DFT results

Calculations on Pd4CuSb (space group Cmmm) with r2SCAN yield a permittivity at 633 nm (ε1) of -8.0 and a permittivity at 633 nm (ε2) of 15.

Calculations on Ag9Zn2Al (space group P4/mmm) with r2SCAN yield a permittivity at 633 nm (ε1) of -14 and a permittivity at 633 nm (ε2) of 6.7.

Calculations on YOs<sub>2</sub>Si<sub>2</sub> (space group I4/mmm) with r2SCAN yield a permittivity at 633 nm (ε1) of 0.58 and a permittivity at 633 nm (ε2) of 8.6.

With r2SCAN, we obtain for BaPdPtIn5 (space group Imm2) a permittivity at 633 nm (ε1) of -11 and a permittivity at 633 nm (ε2) of 19.